HSE06 (relaxed in HSE06) run on an O vacancy holding one H in amorphous In-Ga-Zn oxide (In:Ga:Zn = 3:2:1), 23 sampled sites that can trap electrons, Fermi level at the conduction band minimum (remark: a learned potential made the glass; not checked against measurements) finished: share of sites whose stable charge is +1 = 100 %
r2SCAN-D4//ωB97X-D3(BJ) run on ion-pair production in the gas phase (e + CrOCl4 → CrCl4⁺ + O⁻ + e) (remark: not checked against measurements) finished: thermochemical threshold energy at 0 K = 10.86 eV
harmonic transition-state theory on r2SCAN+rVV10//rev-vdW-DF2 run on the reaction Co(CH3CH(CH3)NCHCNCH(CH3)CH3)(iPr-dad)* → Co(iPr-dad)* + CH3CH(CH3)NCHCNCH(CH3)CH3* on Si-terminated CoSi2(111), iPr-dad: 1,4-diisopropyl-1,4-diazabutadiene (remark: the same calculation in rev-vdW-DF2 missed its lab check on barriers; close to its periodic image, so may depend on the cell's size; the barrier may be too low, as DFT didn't follow the whole path; the barrier may be far too high, as the path may not begin at the reactant's lowest pose; DFT didn't follow the whole path) finished: log10 of the forward rate constant in s⁻¹ (200 °C) = 3.2, log10 of the forward rate constant in s⁻¹ (300 °C) = 4.9, log10 of the forward rate constant in s⁻¹ (400 °C) = 6.1
r2SCAN+rVV10//rev-vdW-DF2 run on Mo(C6H6)2 on Mo(110) with 1.7 preadsorbed C6H6 per nm², 1.75 nm² of surface per periodic cell (remark: the same calculation in rev-vdW-DF2 missed its lab check on clean surfaces) finished: adsorption energy (negative if bound) = -1.77 eV, change in adsorption energy from the clean surface (positive if weaker) = 0.50 eV
ωB97M-V//r2SCAN+rVV10 run on α-AlF3(01-12) carrying one AlF3 adspecies, reaction Al* + 3 F* + 2 Hhfac(g) → AlF(hfac)2(g) + 2 HF(g) at the added Al atom (originally bonded to 5 F), simulation cell with a 1.92 nm² cross-section parallel to the surface (remark: r2SCAN+rVV10 missed its lab check on which materials etch) finished: overall reaction energy per atom removed = 2.24 eV
r2SCAN+rVV10 run on hydroxylated monoclinic ZrO2(-111), with 4.5 bridging OH per nm², reaction [C5H7O2]* + MoO2Cl2 → Cl* + [C5H7O2]MoO2Cl* at a full inhibitor layer of acetylacetone (enol) (bound by Hacac + OH* → C5H7O2* + H2O; 3.0 per nm²), 1.33 nm² cell (remark: an unconfirmed saddle) finished: reacting Mo-O distance at the transition state = 2.06 Å, reacting Cl-Zr distance at the transition state = 2.51 Å, reacting Mo-Cl distance at the transition state = 2.81 Å, reacting O-Zr distance at the transition state = 3.94 Å
r2SCAN meta-GGA run on diffusion of the pair of substitutional Al and a vacancy on Ti sites along the Σ5 (310)[001] symmetric tilt grain boundary in rock-salt TiN (remark: not checked against measurements) finished: migration barrier (along [001]) = 3.09 eV, migration barrier (along [1-30]) = 2.65 eV, migration barrier in the easiest direction minus the bulk's = -1.16 eV, migration barrier in the easiest direction minus the bulk's, plus the segregation energy = -1.37 eV
CCSD(T)//ωB97X-D3(BJ) run on gas-phase dissociative electron attachment e⁻ + TeH(OSiMe3) → TeH + OSiMe3⁻ (remark: not checked against measurements) finished: thermochemical threshold energy at 0 K = -0.32 eV
PBEsol ΔSCF on r2SCAN+rVV10 geometries run on bare Ru(0001), surface Ru atom (bonded to H and 9 Ru, and to B of the adsorbate; 0.1 Å above the adsorbate-free surface's top heavy atom; one of 3 alike) beside reacted B2H6 (split into B2H5 (on Ru) and H (on Ru)), coverage 0.99 per nm² (remark: its lab check passed, but had no case like this; other products may be lower) finished: core-level Ru 3d5/2 binding energy (from the Fermi level, calibrated to one measured line) = 279.82 eV, core-level Ru 3d5/2 binding-energy shift (relative to the substrate's own line) = -0.17 eV
DFT (PBEsol) run on Pca2₁ Hf0.5Zr0.5O2 with 12.5% Ga on cation sites, compensated by vacancies on 3.12% of O sites, (111) film, +2% epitaxial strain, one Hf14Zr14Ga4O62 SQS supercell (remark: not checked against measurements; the polar phase is strongly distorted) finished: mean static permittivity (at fixed strain) = 31.0, static permittivity normal to the film (at fixed strain) = 30.8, mean optical permittivity = 5.13, static permittivity along the long axis a (at fixed strain) = 21.7, static permittivity along b (at fixed strain) = 31.6, static permittivity along the polar axis c (at fixed strain) = 39.7
rev-vdW-DF2 run on AlH2Br(a) → AlHBr(a) + H(a) on Al3Sc(111)-Al/Sc (remark: this method missed its lab check) finished: activation barrier from the adsorbed reactant = 0.02 eV, energy of the transition state relative to the gas-phase reactant = -1.73 eV
RPBE run on RuAl in Pm-3m, under a constant hydrostatic pressure of 4 GPa, in shear on (110) along [001], other stresses relaxed, stress and strain counted from the hydrostatic state (remark: past the first instability in r2SCAN) finished: true shear stress (at 21% shear strain) = 17.4 GPa, true shear stress (at 22.7% shear strain) = 17.5 GPa, true shear stress (at 24.5% shear strain) = 17.4 GPa, true shear stress (at 28% shear strain) = 16.9 GPa